DFT results

formula; system; method; remark; harmonic wavenumber (intensity-weighted mean) [cm-1]; harmonic wavenumber with D in place of H [cm-1]
OH-terminated α-cristobalite SiO2(101) with 4.9 single Si-OH groups per nm²; "band of the Si-O stretch of OH bonded to Si (mixed with the bend of OH bonded to Si; motion of the slab's own bonds; the lower in wavenumber of 2 such; 3 modes per cell) at the reacting site before the step O-SiMe3* + [AlMe2(OiPr)]2 → O-Al2Me3(OiPr)2* + SiMe4 (earlier: SiMe3(NMe2) binds at O-H and loses NMe2 as HNMe2), cell area 1.6 nm²"; r2SCAN+rVV10; such values missed their lab check in r2SCAN+rVV10; 910; 768